Computed values

We ran r²SCAN on amorphous Cu26Ni16Zr58 (remark: a learned potential made the glass) and found that its ρ is 7.225 g cm⁻³, its average coordination number is 12.127, its bond length (mean) is 2.946 angstrom and its formation energy relative to the pure elements is -0.110 eV atom⁻¹.